Computed values

Niᵢ in monoclinic hafnium(IV) oxide (space group P2₁/c, no. 14) (net spin moment: 1 μB for charge +3, 0 μB for charge +2) was studied in HISS (remark: such values missed their lab check), where its emission FWHM at 0 K for electron capture in charge state +3 equals 0.52 eV. Within r2SCAN, an In atom (neighbours O at 2.09, 2.11, 2.13, 2.21 and 2.32 Å; nearest metal In at 2.99 Å; 1.93 Å from the defect) at an O vacancy with one H 3.3 Å away (charge 0; as H on metal; the missing O was bonded to 2 In, 1 Ga and 1 Zn; the metals nearest to the vacant site are In at 1.9 Å, In at 2.0 Å, In at 2.6 Å, In at 2.8 Å and Ga at 3.4 Å) in a-In–Ga–Zn–O with cation ratio In:Ga:Zn = 2:3:1 (remark: not checked against measurements; a learned potential made the glass; this method's Ga and In couplings were 30 to 70% too small in two measured radicals; the isotropic part lacks core polarization; this form is never the stable one in HSE06) is found to have an isotropic hyperfine interaction with the indium-115 nucleus of 817 MHz, an A_min(¹¹⁵In) (hyperfine principal value of smallest magnitude) of 771 MHz, a ¹¹⁵In HFCC (intermediate-magnitude principal component) of 773 MHz and a principal ¹¹⁵In hyperfine coupling constant of greatest magnitude of 907 MHz. MgZnO₂ (Pmc2₁) with 3.12% Nb on the Mg site, 6.6×10²⁰ Nb atoms/cm³ (periodically doped ordered alloy, neutral impurities, r2SCAN cell parameters from before doping, excluding SOC) was studied in TASK on r2SCAN geometries (remark: the same calculation in HSE06 missed its lab check), where its calculated Δ(EC − EV) of the pristine host with the same density n of jellium-compensated electrons equals -0.048 eV, its optical bandgap increase of the undoped host with as many excess electrons in a homogeneous neutralizing background equals 0.652 eV, its Drude effective mass of the pure host with as many conduction electrons on a homogeneous positive background equals 0.456 m0 and its unscreened plasma frequency of the undoped host with the same number of electrons in a jellium background equals 1.41 eV. A surface Ni atom (bonded to 5 Si, and to F of the adsorbate; 0.3 Å above the adsorbate-free surface's top heavy atom) beside intact adsorbed TaF5 on bare NiSi(010), in the setting Pnma, whose b is the shortest axis (coverage 0.89 per nm²) was studied in r2SCAN ΔSCF on r2SCAN+rVV10 geometries (remark: its lab check passed, but had no case like this; the thin slab distorts; the surface is metastable, as it has a lower form; partly dissociated, with a bond stretched by over 18%; its calibration, in a metal, may not carry over; at best metastable, as a reacted form is lower), where its Ni 2p3/2 core-level binding energy relative to EF (calibrated against one experimental peak) equals 852.72 eV. An ordered monolayer of the alkyne C6H10 (R-C≡CH → RCC* + ½ H2, R = butyl) on bare Al(111) (4.15 molecules per nm², 2 per cell) was studied in rev-vdW-DF2 (remark: not checked against measurements), where its bare-substrate work function equals 4.24 eV. Within rev-vdW-DF2 on r2SCAN+rVV10 geometries, Na adatom on free-standing 1H-phase MoS₂ monolayer under 6% biaxial tension with a top-face and a bottom-face S vacancy placed as close as possible (remark: not checked against measurements; the highest hop lies on one face, not in the crossing) is found to have an energy barrier for passing through the monolayer from the landing site of 1.65 eV. Within DD-r2SCAN, the Ag(Zn)–Hᵢ complex in B4 zinc monoxide (ground-state configuration in each charge state) (remark: not checked against measurements) is found to have a relaxation volume in charge state +1 with the Fermi level at the valence band maximum of 12.4 Å3, a relaxation volume (charge state +1, electron reservoir at the CBM) of 14.9 Å3, a formation energy shift per percent of tensile biaxial (001) strain, q = +1, at EF = EV of -234 meV/%, a dE_f/dε for uniaxial stress ∥ [100] (ε > 0 in tension, q = +1, EF = E_VBM, min. over orientations) of -84 meV/% and a maximum strain derivative of the defect formation energy over orientations, uniaxial tension along [100], charge state +1, Fermi level at the VBM of -54 meV/%. the scission of the Si–O bond of Si(CH₂NH₂)(OH)₂-OSiH₃, a cluster model of a low-κ film or a silane monolayer, by HF together with H₃O⁺ in water (associative reaction path, 1 M etchant as a preformed complex, 3 added explicit waters) was studied in LC-ωPBE-D3(BJ)/SMD//B3LYP-D4 (remark: this method missed its lab check; the change with temperature is unreliable), where its log10 of the per-bond transition state theory rate in s⁻¹ at 80 °C with 1 M preformed etchant complex equals 8.8. zinc cluster (n = 4) on a bare TaN(100) substrate in the distorted cubic phase (energetically preferred flat adsorption geometry) was studied in PBEsol (remark: a soft, vacancy-free slab, unlike the real crystal), where its shortest Zn-Zn bond length in the cluster equals 2.47 Å, its distance to the nearest surface N atom equals 2.53 Å, its cluster net charge from Bader analysis equals -0.25 e, its cluster net spin magnetic moment from Hirshfeld analysis equals 0.0 μ_B and its cluster/support interaction energy with the isolated cluster kept at its adsorbed geometry (positive for attraction) equals 3.64 eV. Within r2SCAN+rVV10, one NH3 molecule in hydrogenated amorphous SiCN with 21 atomic percent hydrogen (simulated as Si₄₆N₃₂C₂₆H₂₈) (at one cell's bottleneck, in a ring of 7 Si, 2 C and 5 N atoms, centred 1.33 Å from the nearest atom of the undisturbed glass, closest contact H to H 1.70 Å, at the transition state) (remark: the glass is a bond-switching model; bonds of the glass change; for the intact gas, which may also react with the glass; counted from a lower form of the glass; a lower path may be missing) is found to have a harmonic wavenumber ν̃ of the 7th highest guest mode in a rigid glass matrix of 690 1/cm, a harmonic wavenumber ν̃ of the 8th highest guest mode in a rigid glass matrix of 560 1/cm, a harmonic wavenumber ν̃ of the 9th highest guest mode in a rigid glass matrix of 450 1/cm, a harmonic wavenumber ν̃ of the 10th highest guest mode in a rigid glass matrix of 300 1/cm and a harmonic wavenumber ν̃ of the 11th highest guest mode in a rigid glass matrix of 260 1/cm. the cleavage of the Si-N bond in Si(NH₂)₃-NH₂ (a Si3N4 model cluster) by aqueous F⁻ (with 1 more explicit water and 1 M etchant, adduct-forming associative path) was studied in ωB97M-V/C-PCM//B3LYP-D4 (remark: this method missed its lab check; with so few waters the barrier may be far off; ωB97M-V's Si-N barriers are far below those from measured etch rates), where its Δ‡G at 25 °C (greatest increase from the reactants or any preceding local minimum) equals 71.1 kJ mol⁻¹ and its per-bond log10 TST rate (rate in s⁻¹) for 1 M etchant at T = 25 °C equals 0.3. a threefold-coordinated Si with two O and one Si neighbours and an unpaired dangling bond, near the SiO₂/Si(001) interface (model 2) (0.9 Å into the amorphous SiO2 from interface 1, total charge -1, reaction: Si-H → bare Si + H in a nearby bond) was studied in r2SCAN (remark: one path at one site in one model; the bonds that change differ from those named; only H's modes are counted; the same calculation in HSE06 missed its lab check), where its ZPE correction to the forward barrier (H) equals -0.102 eV, its change in forward barrier height due to zero-point energy, deuterated equals -0.072 eV, its ZPE(transition state) − ZPE(final state) for hydrogen equals -0.111 eV, its ΔZPE of the reverse barrier with deuterium equals -0.078 eV, its reaction-energy shift from zero-point motion for ¹H equals 0.009 eV and its zero-point energy contribution to ΔE of reaction, with deuterium equals 0.006 eV. Within PBEsol, a Mo monomer at a close-packed step on Pd(100) (remark: the same calculation in r2SCAN+rVV10 missed its lab check on metal adatoms; one such structure, met by chance) is found to have an adsorption energy referenced to the free atom, for the incorporated or reconstructed state of -7.504 eV. The reaction P-O + HBr → P-Br + H-O of one molecule with one P-O bond in phosphosilicate glass (PSG) with P:Si = 1:8 (Si₃₂P₄O₇₄ model) (for one 1.56 Å bond taken as typical, with O (linking 1 P and 1 Si at 127°) displaced from the attacked P (4-fold coordinated by O)) was studied in transition-state theory on r2SCAN+rVV10 (remark: not checked against measurements; the glass is a bond-switching model; other bonds change too; may be several orders of magnitude too high; the highest of 2 saddles; a higher saddle may lie on the way; no tunnelling or back reaction), where its base-10 logarithm of the unimolecular rate constant in s⁻¹ for reaction of the pre-reactive complex at 25 °C equals -32.3 and its decadic logarithm of the rate in s⁻¹, normalised per bond, with the dissolved molecules in equilibrium with 1 bar of gas at 25 °C equals -36.1. Within harmonic transition-state theory on RPBE//rev-vdW-DF2, the reaction MoH2Cp2* → MoH2(cyclo[CCHCHCHCH])(Cp)* + H* on Mo(110) precovered with 6.8 O per nm² (1.75 nm² cell) (remark: may be too fast, as any rise to the separated fragments isn't counted) is found to have a log10 of the probability of reaction per impinging gas molecule at 300 °C, provided the layer does not block it of -2.0. Within DD-r2SCAN + one-dimensional multiphonon theory with HSE06 coupling, the B(Ge)–v(Ge) complex in zinc-blende Si₀.₅Ge₀.₅ (space group F4̄3m, no. 216) (chemically ordered alloy, total spin moment of 1 μ_B in the 0 charge state and 0 μ_B in the -1 charge state) (remark: the same atoms are lower as another defect; the spin is unsure; a lower electronic state was found; from an extrapolated curve; near or past the s-wave limit, so it only shows fast capture; such values missed their lab check badly, and real capture can be far faster) is found to have a hole capture cross-section σp at room temperature via direct multiphonon emission, defect charge q = -1 before capture of 2.2e-13 cm². Within r2SCAN+rVV10//rev-vdW-DF2, AlH₂I* → AlH₂* + I* on η2-CuAl(001) (Al/Cu-terminated, axis convention b < c < a) (remark: the same calculation in rev-vdW-DF2 missed its lab check) is found to have an ETS − EIS, with the adsorbed reactant as initial state of 0.19 eV and a transition-state energy relative to the gas-phase reactant of -2.27 eV. Hf(Si) in orthorhombic silicon carbodiimide nitride (Si₂CN₄) (space group Aea2, no. 41) was studied in r2SCAN with HSE06 band edges (remark: the carriers may be the host's own; a charge may not be stable; a further charge may be stable), where its lowest stable charge state equals -2 e. Within HSE06 on r2SCAN geometries, brittle cleavage parallel to the (111) crystallographic plane of cubic strontium titanium trioxide (SrTiO₃) (space group Pm3̄m, no. 221) (cubic perovskite, stepped fracture surface, in-plane cell 5.52 Å × 9.57 Å) (remark: not checked against measurements; in r2SCAN the structure is unstable, or nearly so, even before it's strained; may depend on the slab's thickness) is found to have a relaxed W_sep (two-surface total, lowest-energy r2SCAN geometry found) of 2.46 J/m2. Within r2SCAN, an O atom (bonded to 1 In, 1 Ga and 1 Zn at 1.82 to 2.18 Å) in amorphous In-Ga-Zn oxide (In:Ga:Zn = 1:4:1) (defect-free, quenched sample 5) (remark: such values missed their lab check; a learned potential made the glass) is found to have a nuclear quadrupole coupling constant C_Q of ¹⁷O of 4.15 MHz and an electric field gradient asymmetry parameter of 0.59. an O vacancy near the interface of orthorhombic Hf0.5Zr0.5O2(100) on amorphous SiO2 (1.8 Å into the amorphous SiO2 from interface 1, total charge 0, reaction: Si-Si + HF → Si-F + H-Si) was studied in r2SCAN+rVV10 (remark: one path at one site in one model; an end point may not be fully relaxed; may include a change elsewhere in the stack; not checked against measurements), where its relative energy of the initial state (zero: separated neutral site and HF gas molecule) equals -0.70 eV and its apparent activation energy relative to the separated neutral site and gas-phase HF equals 0.97 eV. Zr(NMe2)4 adsorbed on hydroxylated β-Ga2O3(010), with 5.8 terminal OH and 5.8 bridging OH per nm² (molecularly adsorbed at 0.73 per nm²) was studied in RPBE-D3//r2SCAN+rVV10 (remark: not checked against measurements; at best metastable, as a reacted form is lower in r2SCAN+rVV10), where its E_ads (negative for stable adsorption) equals -1.55 eV. Within r2SCAN on r2SCAN+rVV10 geometries, an N atom (in C8H23N4Ta; bonded to 2 C and Ta) of the adsorbed product of the step O-Ta(NMe2)4* + H → O-Ta(NMe2)3(NMeCH2)* + H2 (earlier: Ta(NMe2)5 binds at O-H and loses NMe2 as HNMe2) on α-cristobalite SiO₂(101) surface with 4.9 single silanol groups per nm² (adsorption density 0.61 nm⁻²) (remark: the product may have lower forms) is found to have a Bader charge on N in the ground state of -1.32 e, a final-state partial charge on N from Bader analysis, including the charge of the core hole of -1.25 e and a gain in QTAIM electron population of the adsorbate due to the core hole (exaggerates the charge transfer) of 0.14. Within HSE06 on r2SCAN geometries, an O atom (bonded to 3 In and 1 Zn; 3.58 Å from the defect) at an O vacancy holding two H (charge 0; as two H on metals; the missing O was bonded to 1 In and 3 Zn; nearest metals In at 2.0 Å, Zn at 2.1 Å, Zn at 2.1 Å, Zn at 2.3 Å and In at 3.3 Å) in amorphous indium zinc oxide with an atomic In:Zn ratio of 1:3 (remark: such values missed their lab check; a learned potential made the glass) is found to have a nuclear quadrupole coupling constant C_Q of ¹⁷O of 4.10 MHz.